LAK on r2SCAN geometries gives the Ia-3 phase of In₂O₃ with manganese incorporated at 3.12% of its indium sites (9.5×10²⁰ dopants per cm³) (uncharged dopants in a regular array, each next to 6 oxygen atoms, r2SCAN lattice as before doping, point symmetry 2 at the dopant, SOC ignored) (remark: not checked against measurements; another form is close in energy, and other methods may prefer it) a computed average energy of the second-lowest majority-spin Mn d gap state above the VB edge of 1.04 eV, a computed bottom of the second-lowest majority-spin Mn d level in the gap (above the valence band edge) of 1.02 eV, a computed top of the second-lowest majority-spin Mn d level in the gap (above the valence band edge) of 1.05 eV, a percentage occupation of the second-lowest majority-spin Mn d-derived level in the band gap of 100 % and a share on Mn of the second-lowest majority-spin Mn d level in the gap of 50 %.